Calculated properties

When monoclinic RbBa$_{2}$P$_{5}$O$_{15}$ (No. 7) (on the r2SCAN structure) is calculated with B3LYP, the calculated band gap is 7.42 eV.
We ran HSE06 with spin-orbit coupling on tetragonal Ba$_{4}$Ga$_{4}$SnSe$_{12}$ (No. 114) (on the r2SCAN+rVV10 structure) and found that its calculated band gap is 2.29 eV. When it is measured, the band gap is 2.16 eV (tetragonal).
We ran DFT-LDA on Ag7AsS6 (P213) and found that its calculated band gap is 0.33 eV.
We ran HSE06, changed by as much as spin-orbit coupling changes the semilocal one on zinc-blende beryllium telluride (on the r2SCAN structure) and found that its calculated band gap is 2.41 eV. In experiments on it, the band gap is 2.8 eV (indirect).
When monoclinic CsBa$_{2}$SnS$_{4}$Cl (No. 14) (on the r2SCAN+rVV10 structure) is calculated with DD-RSH-CAM with spin-orbit coupling, the calculated band gap is 4.72 eV. In experiments on CsBa2SnS4Cl (α, monoclinic), the band gap is 2.6 eV.
When cubic neodymium zirconate (No. 227) is calculated with vdW-DF-cx (remark: 4f levels left out), the calculated band gap is 3.50 eV.
When ThSi2-type barium digermanide is calculated with r2SCAN0, the calculated band gap is 0.00 eV. As measured, BaGe2 (orthorhombic, Pnma) has a band gap of 1.0 eV.
We ran GGA-PBE on trigonal RbAg$_{2}$SbS$_{4}$ (No. 154) and found that its calculated band gap is 0.57 eV.
We ran revTPSS on xenotime yttrium phosphate and found that its calculated band gap is 6.13 eV. Measurements on it find a band gap of 8.1 eV.
When spinel ZnSc$_{2}$S$_{4}$ is calculated with AM05, the calculated band gap is 0.42 eV. As measured, it has an optical gap of 2.1 eV (spinel, optical absorption).
We ran r2SCANh on aluminum antimonide (on the r2SCAN+rVV10 structure) and found that its calculated band gap is 1.90 eV. Experimentally, it has a band gap of 1.62 eV (zincblende).
When SrIn2O4 (Pnma) is calculated with r2SCAN0, the calculated band gap is 4.77 eV. Measurements on it find a band gap of 3.6 eV (tunnel structure).